Calculated properties

* tetragonal Co3 Ir1 Ru3 Ta1 (P$\bar{4}$m2, No. 115), Ta$_\text{Co}^{0}$ (next to 2 Co, 2 Ir, 6 Ru and 2 Ta), 32-atom supercell: r2SCAN density of states within about 0.4 eV of the Fermi level 1.081 states/eV per atom
* trigonal C6 Hf1 Ta5 (P$\bar{3}$m1, No. 164), Hf$_\text{Ta}^{0}$ (site 2 of 3), 48-atom supercell: mBEEF density of states within about 0.4 eV of the Fermi level 0.292 states/eV per atom
* trigonal Co1 Cu2 Ni1 (P3m1, No. 156), Pd$_\text{Co}$, 11.1% Pd substitution: PBEsol density of states within about 0.4 eV of the Fermi level 0.860 states/eV per atom, spin polarisation near the Fermi level -56.21 %, net spin moment of the cell 18.8 μB, largest spin moment on one atom 1.698 μB
* orthorhombic Ge4 In1 Pd3 Sr2 (C222, No. 21), Sb$_\text{Ge}$ (site 2 of 3), substitution level 1/12: HSE06 density of states within about 0.4 eV of the Fermi level 0.350 states/eV per atom
* G-phase MnAl$_{12}$, Co$_\text{Al}$, 8.33% Co substitution: optB88-vdW density of states within about 0.4 eV of the Fermi level 0.493 states/eV per atom
* D022 TiAl$_{3}$: optB86b-vdW density of states within about 0.4 eV of the Fermi level 0.477 states/eV per atom
* trigonal Pd1 Te2 (P$\bar{3}$m1, No. 164), I$_\text{Te}$, 5.56% I substitution: MVS density of states within about 0.4 eV of the Fermi level 0.458 states/eV per atom
* A15 Nb$_{3}$Ge, Re$_\text{Nb}$, substitution level 1/24: r²SCAN+SOC density of states within about 0.4 eV of the Fermi level 0.942 states/eV per atom
* cubic Al1 Ir1 V6 (Pm$\bar{3}$, No. 200), neutral vanadium antisite on the iridium site, 32-atom supercell: LDA density of states within about 0.4 eV of the Fermi level 0.990 states/eV per atom
* hexagonal Ir1 Nb1 Zn1 (P$\bar{6}$2m, No. 189): vdW-DF3-opt1 density of states within about 0.4 eV of the Fermi level 0.742 states/eV per atom
* Pd6AlCd (P4/mmm): BLYP density of states within about 0.4 eV of the Fermi level 0.795 states/eV per atom
* tetragonal Cu1 O6 Ru2 (P4$_{2}$/mnm, No. 136), V$_\text{Cu}^{0}$, 36-atom supercell: GAM density of states within about 0.4 eV of the Fermi level 0.604 states/eV per atom